Calculated properties

We ran an optimally tuned hybrid with spin-orbit coupling on In₂SiO₅ (space group Pnnm) and found that its computed band gap Eg is 4.97 eV. When InAsS4 (space group I-4) is calculated with HSE06+D3, the computed band gap Eg is 2.96 eV. When Ba₃Hf₂O₇ (space group I4/mmm) is calculated with hybrid DFT (HSE06), the computed band gap Eg is 5.21 eV. When barium thiosilicate (space group P2₁/m) is calculated with hybrid DFT (HSE06), the computed band gap Eg is 4.13 eV. We ran DFT (r2SCAN) on Hf₄Ru₇As₆ (space group Im3̄m) and found that its computed band gap Eg is 0.00 eV. When Ba₃ZrTi₂N₆ (space group Pmmn) is calculated with DFT (r2SCAN), the computed band gap Eg is 1.20 eV. When LiB₆C (space group Amm2) is calculated with hybrid DFT (HSE06), the computed band gap Eg is 2.07 eV. When Na₇O₃(OH) (space group R3m) is calculated with hybrid DFT (HSE06), the computed band gap Eg is 3.07 eV.